Computed values

LAK ΔSCF on r2SCAN geometries gives an added O atom (bonded to 1 Al at 1.70 Å and 1 Ti at 1.75 Å with an angle of 119°; 1.7 Å into the amorphous Al2O3 from the electrode's outer plane) at interstitial O (1.7 Å into the amorphous Al2O3 from the electrode's outer plane) in a stack of TiN(001)/amorphous Al$_2$O$_3$/TiN(001) with an excess of 5.2 O atoms nm⁻² (remark: atoms' shifts narrowly missed their lab check; one small model of the interface; the stack has a lower, rebuilt form; includes a wider rearrangement of the stack; atoms move off their sites; the oxide's binding energies are probably too high) a core-level O 1s binding energy (from the Fermi level, calibrated to one measured line) of 529.71 eV. transition-state theory on RPBE//r2SCAN+rVV10 predicts that the reaction O-Si(SiCl3)Cl2* + OH → O-Si(SiCl3)Cl(OH)* + Cl (ligand's substitution by a radical; following O-H* + Si2Cl6 → O-Si(SiCl3)Cl2* + HCl; the grafted Si is bonded to one O of the surface; SiCl3 = trichlorosilyl) on (101) face of α-cristobalite (SiO$_2$) bearing 4.9 single silanols (≡Si–OH) per square nanometre (calculated in a cell of 1.63 square nanometers) (remark: not checked against measurements; a barrierless path may exist) has a log10 of the rate of crossing the barrier in s⁻¹ (from the gas at 1 Torr, per free site, 100 °C) of 0.9, a log10 of the rate of crossing the barrier in s⁻¹ (from the gas at 1 Torr, per free site, 200 °C) of 1.3, a log10 of the rate of crossing the barrier in s⁻¹ (from the gas at 1 Torr, per free site, 300 °C) of 1.6 and a log10 of the rate of crossing the barrier in s⁻¹ (from the gas at 1 Torr, per free site, 400 °C) of 1.8. r2SCAN on HSE06 geometries predicts that the N$_\text{C}$-O$_\text{C}$ complex in C (space group Fd$\bar{3}$m, #227) (charge 0, spin 1/2, about Cs symmetry, nucleus: O with 2 C at 1.39 Å, part of the defect, 2.01 Å from the atom with the most spin) (remark: in a test radical the isotropic part was over 25% off the all-electron value) has an isotropic ¹⁷O hyperfine coupling a of -215 MHz and an axial ¹⁷O hyperfine coupling b (A∥ = a + 2b) of -14.2 MHz. r²SCAN predicts that the Cu-P pair (Cu on Mo's site and P on Mo's site) in Mo (space group Im-3m) (108-site supercell, 4.45 Å apart, on lattice sites 4.46 Å apart, sharing 2 host neighbours) (remark: this method missed its lab check on indium's pairs in Cu and Ag; may not be converged with the k-mesh) has a binding energy (positive if they attract) of 0.016 eV.